First-principles data

Formula & Symmetry & Case & Method & Remark & Result & expt. \\
\hline
O3Rh4 & P2/c, No. 13 & - & r²SCAN & - & net magnetic moment 0.00 μB per atom & - \\
GePo2Sb2Se2 & R-3m, No. 166 & - & r²SCAN+D4 & - & net magnetic moment 0.00 μB per atom & - \\
Al5Ca2F19 & P-1, No. 2 & - & HSE & - & computed band gap 9.67 eV & - \\
La5RuTl2 & Pbam & (010) surface & r²SCAN & - & surface energy 0.78 J/m² & - \\
ZrCo5Rh4 & P4/m & - & r²SCAN & - & density 9.98 g/cm³; energy above competing phases 125 meV/atom; cohesive energy 5.29 eV/atom; states at Fermi level 0.74 per eV per atom & - \\
Co2Be & I4/mcm & (332) surface & GGA-PBEsol & - & surface energy 2.89 J/m² & - \\
manganese(IV) oxide & I41/amd, No. 141 & - & r²SCAN+U & - & shear modulus 100 GPa; Young's modulus 256 GPa & - \\
Cu2F2O & Fddd, No. 70 & - & r²SCAN+U+rVV10 & - & largest atomic moment 0.72 μB; magnetisation 0.00 T; lead of parallel spins over the best other order -14 meV per magnetic atom & - \\
ZnB4Sb3 & P1 & - & r²SCAN+rVV10 & - & formation energy 0.06 eV per atom & - \\
O20Tc3Ti6V & I41md, No. 109 & element: V & PBEsol+U+V & - & mean U by linear response 6.94 eV; mean V to the ligands by linear response 1.42 eV; d share of the valence-band top by PBEsol+U+V 28 % & - \\
antiperovskite Ca3OSn & - & - & G₀W₀@HSE06 with spin-orbit coupling & - & inversion energy by G0W0 (negative if inverted) 0.57 eV; margin of the class by G0W0 0.57 eV & - \\
SrO2 & C2 & - & r²SCAN & - & formation energy -1.87 eV per atom & SrO2 (I4/mmm): formation enthalpy -633.4 kJ/mol (298 K) \\
MnOS3Sr2 & P-1, No. 2 & - & r²SCAN & - & computed band gap 2.05 eV & - \\
AgBHf2O6 & P-1, No. 2 & - & r²SCAN & - & formation energy -2.88 eV per atom & - \\
Sc4ZrN2 & C2/m & - & r²SCAN & the magnetic order is undecided & net magnetic moment 0.00 μB per atom & - \\
Cr2Nb13O15 & C2/m, No. 12 & - & r²SCAN & - & density 7.05 g/cm³; energy above competing phases 41 meV/atom; cohesive energy 6.59 eV/atom; states at Fermi level 0.29 per eV per atom & - \\
spinel magnesium scandium selenide & - & - & r²SCAN & - & net magnetic moment 0.00 μB per atom & - \\
Al2GeS & I-42d, No. 122 & - & r²SCAN+rVV10 & - & density 3.04 g/cm³; energy above competing phases 49 meV/atom; cohesive energy 4.16 eV/atom & - \\
Ag2NbTaTe5 & C2/m, No. 12 & - & r²SCAN+rVV10 & - & density 8.15 g/cm³; energy above competing phases 51 meV/atom; cohesive energy 4.08 eV/atom; states at Fermi level 0.27 per eV per atom & - \\
YPdGe & Imm2 & - & r²SCAN & - & bulk modulus 108 GPa & - \\
Bi2PtO5 & P1 & no spin & r²SCAN+rVV10 & - & volume 14.0 Å³ per atom & - \\
LaCo2F7 & P21/c & - & r²SCAN+U & - & volume 12.1 Å³ per atom & - \\
MnHfO3 & R-3 & - & r²SCAN & - & formation energy -2.99 eV per atom & - \\
Ge2S3 & Cmcm, No. 63 & - & r²SCAN+rVV10 & - & volume 24.5 Å³ per atom & - \\